Computed values

1. Ta3NiH (tantalum nickel hydride) (#131): DFT (r2SCAN) highest zone-centre vibrational wavenumber excluding the longitudinal-optical (LO) shift 1870 1/cm, frequency of the lowest-lying optical mode 52 1/cm, H vibrational wavenumber (in phase with its own images) 1495 1/cm
2. Rh2ZnAl (Fm-3m): DFT (r2SCAN) lowest principal value of ρe-ph at 300 K from the r2SCAN functional 3.16 μΩ cm, resistivity anisotropy ρ_max/ρ_min (r2SCAN) 1, electrical resistivity due to phonon scattering at 77 K, calculated with Ziman's formula and the r2SCAN functional 0.43 μΩ cm, temperature coefficient of the phonon-limited resistivity at 300 K in r2SCAN 0.37 % per K, Drude momentum relaxation time at T = 300 K calculated with r²SCAN 40.3 fs, ħω_p (r²SCAN) 6.20 eV
3. LaZnPO (P63mc): DFT (r2SCAN) calculated E_gap 1.57 eV; vs measured: LaZnPO (phase not stated): optical gap = 1.7 eV (direct allowed; weak absorption tail below 3 eV, assigned with bulk data and calculations, optical absorption)
4. B2O3 (Fdd2): G0W0@r2SCAN (without spin-orbit coupling, for such light atoms) calculated smallest direct gap from G0W0 with spin-orbit coupling 9.76 eV, calculated direct QP gap minus fundamental QP gap (G_0W_0, SOC included) 0.19 eV